an α-In2Se3-type monolayer of Ga2SSe2 (Se-Ga-S-Ga-Se from the bottom), second-lowest form kept from a search in a 1×1 cell, on the polar form's lattice, space group P1; r²SCAN+rVV10 (remark: not checked against measurements; only roughly relaxed, and may have returned to the polar or another known form); energy relative to the polar form 21.00 meV per 5-atom cell; magnitude of the potential step across it 0.13 V; distance between the top and bottom atomic planes 6.25 Å
bare (110)-oriented tungsten surface, ordered monolayer of the thiol C18H38S (R-SH → RS* + ½ H2, R = octadecyl), 4.72 molecules/nm², 1 per cell; rev-vdW-DF2 (remark: this kind of calculation missed its lab check; such changes were mostly too negative); work function change upon coating -2.16 eV
amorphous In-Ga-O with In:Ga = 1:1, O atom (of a hydroxyl; neighbours Ga at 1.88 Å (which has 4 O), In at 2.12 Å (6 O); H at 0.994 Å; 0.99 Å from the defect) at interstitial H (charge +1; as a hydroxyl; nearest metals Ga at 2.5 Å, In at 2.7 Å, In at 2.7 Å, Ga at 2.8 Å and In at 3.1 Å); r²SCAN with a full core hole (remark: such values missed their lab check; a learned potential made the glass); O K-edge XAS onset shift vs. the same atom in the defect-free structure 1.79 eV; shift of the intensity-weighted mean energy of the O K-edge absorption vs. the same atom with the defect absent 1.19 eV
cubic hafnium carbide (space group #225), Na in solid solution, chemical potentials bounded by the elemental phases or spontaneous vacancy formation, competing compounds not considered; PBEsol on r²SCAN geometries (remark: the same calculation in r2SCAN missed its lab check; this route is in doubt); Hf-rich equilibrium activation enthalpy of diffusion via V_Hf, with its most stable site as the zero of energy 10.94 eV; equilibrium activation energy Q for diffusion via Hf vacancies in the C-rich limit, measured from its lowest-energy site 9.72 eV
m-zirconia, (Ta_Zr–La_Zr) defect complex, charge +1, spin 1/2, about C1 symmetry, nucleus: Zr with 7 O at 2.01 to 2.38 Å, 2.22 Å from the atom with the most spin; r²SCAN on HSE06 geometries (remark: not checked against measurements; a lower, rearranged state exists); CQ(⁹¹Zr) 27.8 MHz
splitting of chemisorbed Al(C2H5)F into adsorbed Al(C2H5) and a fluorine adatom on Al-terminated Ni2Al3(10-11); harmonic transition-state theory on rev-vdW-DF2 (remark: this method missed its lab check on barriers); log10 of the forward rate coefficient in s⁻¹ at 200 °C 11.0; log10 of the forward rate coefficient in s⁻¹ at 300 °C 11.3; log10 of the forward rate coefficient in s⁻¹ at 400 °C 11.5; log10 kb (s⁻¹ per site, unit coverages) at 300 °C 8.8
zircon-type hafnium silicate, (V_O–La_Hf) defect complex, charge -2, spin 1/2, about Cs symmetry, nucleus: La with 7 O at 2.32 to 2.62 Å, part of the defect, 3.41 Å from the atom with the most spin; PBEsol on HSE06 geometries (remark: hardly checked against measurements for such a metal; the isotropic part lacks core polarization); A_iso(¹³⁹La) -14.7 MHz; axial component T of the ¹³⁹La A-tensor (A∥ = a_iso + 2T) -13.1 MHz
4H-SiC (P63mc) doped with titanium to 1.3×10²¹ cm⁻³ (2.78% of the carbon sites), charge-neutral periodic doping, quasicubic site bonded to 4 silicon atoms, cell fixed to the undoped r2SCAN lattice, dopant site symmetry m, no spin-orbit interaction; DFT (r2SCAN) (remark: not checked against measurements); calculated mean energy of the lowest Ti d level in the gap (above the valence band edge) 1.17 eV; calculated bottom of the lowest Ti d level in the gap (above the valence band edge) 0.90 eV; calculated top of the lowest Ti d level in the gap (above the valence band edge) 1.41 eV; filling of the lowest Ti d level in the gap 100 %; share on Ti of the lowest Ti d level in the gap 46 %